DFT results

## amorphous InGaZnO4, Zn atom (bonded to 4 O; 2.73 Å from the defect) at interstitial H (charge -1; as H on metal; nearest metals Zn at 1.7 Å, Ga at 1.7 Å, Zn at 2.7 Å, Ga at 3.2 Å and Ga at 3.2 Å)
r²SCAN results
remark: such values missed their lab check; a learned potential made the glass; usually not the lowest form at this charge
electric quadrupole interaction constant C_Q(⁶⁷Zn): -21.0 MHz
electric field gradient asymmetry parameter: 0.16

## amorphous Ga-Zn-O with Ga:Zn = 1:2, Zn atom (bonded to 4 O; 3.10 Å from the defect) at interstitial H (charge -1; as H on metal; nearest metals Zn at 1.7 Å, Zn at 1.7 Å, Zn at 2.8 Å, Ga at 2.8 Å and Zn at 3.1 Å)
r²SCAN results
remark: such values missed their lab check; a learned potential made the glass; usually not the lowest form at this charge
electric quadrupole interaction constant C_Q(⁶⁷Zn): -24.1 MHz
electric field gradient asymmetry parameter: 0.73

## amorphous In-Zn-O with In:Zn = 1:3, Zn atom (bonded to 4 O and 1 H; to 4 O without the defect; 1.73 Å from the defect) at interstitial H (charge -1; as H on metal; nearest metals Zn at 1.7 Å, Zn at 1.7 Å, Zn at 2.6 Å, In at 3.0 Å and Zn at 3.1 Å)
LAK on r2SCAN geometries results
remark: such values missed their lab check; a learned potential made the glass; usually not the lowest form at this charge; includes a lasting rearrangement of the glass
electric quadrupole interaction constant C_Q(⁶⁷Zn): 18.6 MHz

## a-InGaZnO (In:Ga:Zn = 4:2:3), Zn atom (bonded to 4 O at 1.92 to 2.06 Å), melt-quench model no. 5, without defects
HSE06 on r2SCAN geometries results
remark: such values missed their lab check; a learned potential made the glass
electric quadrupole interaction constant C_Q(⁶⁷Zn): 21.5 MHz

## amorphous Ga-Zn oxide (Ga:Zn = 1:5), Zn atom (bonded to 4 O and 1 H; to 4 O without the defect; 1.77 Å from the defect) at an O vacancy holding one H (charge -1; as H on metal; the missing O was bonded to 2 Ga and 1 Zn; nearest metals Ga at 1.7 Å, Zn at 1.8 Å, Ga at 2.5 Å, Zn at 3.1 Å and Zn at 3.3 Å)
HSE06 on r2SCAN geometries results
remark: such values missed their lab check; a learned potential made the glass; metals trap two of the electrons, and in HSE06 such forms are almost never as stable as charge +1
electric quadrupole interaction constant C_Q(⁶⁷Zn): 20.7 MHz

## a-InGaZnO (In:Ga:Zn = 1:1:2), Zn atom (bonded to 5 O; 3.33 Å from the defect) at interstitial H (charge +1; as a hydroxyl; nearest metals In at 2.5 Å, In at 2.6 Å, Zn at 2.7 Å, In at 2.8 Å and Zn at 2.8 Å)
r²SCAN results
remark: such values missed their lab check; a learned potential made the glass
electric quadrupole interaction constant C_Q(⁶⁷Zn): -5.6 MHz
electric field gradient asymmetry parameter: 0.79

## amorphous In-Ga-Zn oxide (In:Ga:Zn = 2:1:1), Zn atom (bonded to 4 O; 3.86 Å from the defect) at interstitial H (charge -1; as H on metal; nearest metals Zn at 1.7 Å, Zn at 1.8 Å, In at 2.1 Å, In at 3.1 Å and In at 3.3 Å)
LAK on r2SCAN geometries results
remark: such values missed their lab check; a learned potential made the glass; usually not the lowest form at this charge
electric quadrupole interaction constant C_Q(⁶⁷Zn): 31.2 MHz

## a-InGaZnO (In:Ga:Zn = 5:1:3), Zn atom (bonded to 4 O; 3.81 Å from the defect) at interstitial H (charge +1; as a hydroxyl; nearest metals Zn at 2.3 Å, Zn at 2.6 Å, In at 2.6 Å, In at 2.6 Å and Ga at 2.8 Å)
HSE06 on r2SCAN geometries results
remark: such values missed their lab check; a learned potential made the glass
electric quadrupole interaction constant C_Q(⁶⁷Zn): -18.6 MHz

## a-InGaZnO (In:Ga:Zn = 3:1:2), Zn atom (bonded to 4 O at 1.89 to 2.17 Å), melt-quench model no. 7, without defects
r²SCAN results
remark: such values missed their lab check; a learned potential made the glass
electric quadrupole interaction constant C_Q(⁶⁷Zn): -24.8 MHz
electric field gradient asymmetry parameter: 0.70

## a-InGaZnO (In:Ga:Zn = 1:3:2), Zn atom (bonded to 4 O; 2.49 Å from the defect) at interstitial H (charge +1; as a hydroxyl; nearest metals Zn at 2.2 Å, Zn at 2.4 Å, Ga at 2.4 Å, Zn at 2.5 Å and Zn at 2.5 Å)
LAK on r2SCAN geometries results
remark: such values missed their lab check; a learned potential made the glass
electric quadrupole interaction constant C_Q(⁶⁷Zn): 26.5 MHz

## amorphous In-Zn-O with In:Zn = 1:5, Zn atom (bonded to 4 O; 3.51 Å from the defect) at an O vacancy holding one H (charge -1; as H on metal; the missing O was bonded to 4 Zn; nearest metals Zn at 1.8 Å, Zn at 1.9 Å, Zn at 2.2 Å, Zn at 2.8 Å and Zn at 3.4 Å)
LAK on r2SCAN geometries results
remark: such values missed their lab check; a learned potential made the glass; it may ionize in a larger cell; metals trap two of the electrons, and in HSE06 such forms are almost never as stable as charge +1
electric quadrupole interaction constant C_Q(⁶⁷Zn): 15.6 MHz

## amorphous In-Ga-Zn oxide (In:Ga:Zn = 3:2:1), Zn atom (bonded to 5 O; 3.52 Å from the defect) at an O vacancy holding one H (charge -1; as H on metal; the missing O was bonded to 2 In and 2 Ga; nearest metals Ga at 2.0 Å, In at 2.1 Å, In at 2.2 Å, Ga at 2.2 Å and In at 3.5 Å)
LAK on r2SCAN geometries results
remark: such values missed their lab check; a learned potential made the glass; metals trap two of the electrons, and in HSE06 such forms are almost never as stable as charge +1
electric quadrupole interaction constant C_Q(⁶⁷Zn): -13.0 MHz

## amorphous In-Zn oxide (In:Zn = 1:1), Zn atom (bonded to 4 O; 3.99 Å from the defect) at interstitial H (charge -1; as a hydroxyl; nearest metals Zn at 2.4 Å, Zn at 2.6 Å, Zn at 2.7 Å, Zn at 2.7 Å and Zn at 2.9 Å)
HSE06 on r2SCAN geometries results
remark: such values missed their lab check; a learned potential made the glass; it may ionize in a larger cell; metals trap two of the electrons, and in HSE06 such forms are almost never as stable as charge +1; includes a lasting rearrangement of the glass
electric quadrupole interaction constant C_Q(⁶⁷Zn): 14.9 MHz

## a-InGaZnO (In:Ga:Zn = 2:1:3), Zn atom (with a share of the trapped electrons; neighbours O at 1.94, 2.03 and 2.05 Å; nearest metal In at 2.80 Å; 1.71 Å from the defect) at an O vacancy (charge 0; the missing O was bonded to 1 In, 1 Ga and 2 Zn; nearest metals Zn at 1.7 Å, In at 1.7 Å, Ga at 2.0 Å, Zn at 2.4 Å and Zn at 3.5 Å)
HSE06 on r2SCAN geometries results
remark: such values missed their lab check; a learned potential made the glass; it may ionize in a larger cell; includes a lasting rearrangement of the glass; the sign means little, as η is near 1
electric quadrupole interaction constant C_Q(⁶⁷Zn): 21.5 MHz
electric field gradient asymmetry parameter: 0.89

## a-InGaZnO (In:Ga:Zn = 2:1:2), Zn atom (bonded to 4 O at 1.95 to 2.03 Å), melt-quench model no. 4, without defects
r2SCAN with semicore states results
remark: such values missed their lab check; a learned potential made the glass
electric quadrupole interaction constant C_Q(⁶⁷Zn): -18.6 MHz